At the r2SCAN level, tetragonal LuCo2Ge2 in I4/mmm, #139 (uniaxial strain ε = +3% along [001]) (remark: without LO-TO splitting) shows a highest phonon wavenumber at q = 0 (without LO–TO splitting) of 315 cm⁻¹. According to BEEF-vdW, tetragonal MgGa2GeN4 in I-42m, #121 (ε = -1.5% along [001], all other strain components zero) (remark: without LO-TO splitting) has a highest phonon wavenumber at q = 0 (without LO–TO splitting) of 689 cm⁻¹. According to r2SCAN+D3(BJ), hexagonal VSTe in P-6m2, #187 (remark: without LO-TO splitting) has a highest phonon wavenumber at q = 0 (without LO–TO splitting) of 396 cm⁻¹. At the r2SCAN level, tetragonal Ti2PdNi3Al2 in P-4m2, #115 (applied [001]–[100] shear of +4.5%) (remark: without LO-TO splitting) shows a highest phonon wavenumber at q = 0 (without LO–TO splitting) of 364 cm⁻¹. At the r2SCAN level, YSeO3F in P21/m (+1.5% uniaxial strain along [100], other dimensions held) (remark: without LO-TO splitting) shows a highest phonon wavenumber at q = 0 (without LO–TO splitting) of 866 cm⁻¹. According to MACE-MPA-0 (machine-learned potential), monoclinic MgCdZn2Se2S2 in C2, #5 (remark: without LO-TO splitting) has a highest phonon wavenumber at q = 0 (without LO–TO splitting) of 316 cm⁻¹. According to optB88-vdW, stannite Cu2ZnSiTe4 (at p = 6 GPa) (remark: without LO-TO splitting) has a highest phonon wavenumber at q = 0 (without LO–TO splitting) of 365 cm⁻¹. According to r2SCAN, In3Al2Sb2As3 in R3m (+2% uniaxial strain along [1-100], other dimensions held) (remark: without LO-TO splitting) has a highest phonon wavenumber at q = 0 (without LO–TO splitting) of 352 cm⁻¹.